Calculations on orthorhombic Ga₂AlN₂P (Imm2) (under biaxial strain of +1% in the (100) plane) with HSE yield a calculated band gap of 0.89 eV. With DFT-LDA, we obtain for hexagonal SrLiSi (P6₃/mmc) a calculated band gap of 0.00 eV. Calculations on CdCN2 (R-3m) (-0.8% biaxial strain in the (11-20) plane) with DD-RSH-CAM yield a calculated band gap of 4.37 eV. With HSE, we obtain for triclinic ZnIn₃BiTe₄ (P1) a calculated band gap of 1.22 eV. With mTASK, we obtain for tetragonal Al₂AsSb (I4̄2d) (under biaxial strain of +2.4% in the (001) plane) a calculated band gap of 2.12 eV. Calculations on tetragonal CsNaMg₂As₂ (P4mm) with HSE yield a calculated band gap of 1.40 eV. Calculations on cubic ScN with HISS yield a calculated band gap of 1.47 eV. Measurements on ScN (Fm-3m) find a band gap of 0.9 eV. Calculations on RbAgCdTe2 (I-4m2) (on the lattice of RbNaCdTe2) with WC yield a calculated band gap of 0.59 eV. With PBEsol+DMFT, we obtain for Zr2MoAu (Fm-3m) (+1% biaxial strain in the (001) plane) a calculated band gap of 0.00 eV. With HSE, we obtain for Zr3Ti2Zn (P4/mmm) a calculated band gap of 0.00 eV. With M06-SX, we obtain for trigonal In₂GaAlAs₄ (P3m1) (lattice fixed to that of In₂GaAlP₄) a calculated band gap of 1.28 eV. With HSE, we obtain for monoclinic CsInTe₂ (C2) a calculated band gap of 2.27 eV. In the lab, CsInTe2 (I4/mcm) shows a band gap of 2.16 eV.